Calculated properties

Experiment gives GaP0.75As0.25 (alloy, F-43m) a band gap of 2.12 eV (300 K, indirect, single-crystal epitaxial film, optical measurement). When Ga4AsP3 [P-43m] is calculated with MGGAC, the calculated VBM–CBM gap is 2.0 eV.
When ScNb3Zr2 intermetallic [P-62m, no. 189] is calculated with HSE06 hybrid DFT, the calculated VBM–CBM gap is 0.0 eV.
When Hf2WAu intermetallic [Cmmm, no. 65] is calculated with r2SCAN meta-GGA, the calculated VBM–CBM gap is 0.0 eV.
We ran r2SCAN+rVV10 on Nb3W5 intermetallic [Im-3m, no. 229] (with the lattice vectors of V3W5) and found that its calculated VBM–CBM gap is 0.0 eV.
When ordered K0.5Na0.5ZrO3 [Cm, no. 8] is calculated with HSE06 hybrid DFT, the calculated VBM–CBM gap is 5.1 eV.
When the copper aluminum iodide CuAlI4 [I-4, no. 82] is calculated with DD-RSH-CAM, the calculated VBM–CBM gap is 5.1 eV.
When Na2LiSbS4 [P-42m, no. 111] is calculated with optB86b-vdW, the calculated VBM–CBM gap is 2.4 eV.
When GaBNAs [P-6m2, no. 187] is calculated with OFR2, the calculated VBM–CBM gap is 0.4 eV.
When ordered CaSi0.5Ge0.5O3 [Fm-3m, no. 225] (with the lattice vectors of Sr2SiGeO6) is calculated with MS0, the calculated VBM–CBM gap is 1.7 eV.
We ran HSE06 hybrid DFT on Ag3SiF7 [Cm, no. 8] ((100)-plane biaxial strain: +1.5%) and found that its calculated VBM–CBM gap is 2.9 eV.
When Ga2Se2S [Cm, no. 8] ((100)-plane biaxial strain: -3%) is calculated with PBE0+SOC, the calculated VBM–CBM gap is 2.5 eV.
We ran GGA-PBEsol on FeNi2Te3 [R-3c] and found that its calculated VBM–CBM gap is 0.0 eV.